DFT (PBEsol) run on FePd2Pt (Pmmm), +1.6% uniaxial strain along [010], other dimensions held finished: computed band gap = 0.00 eV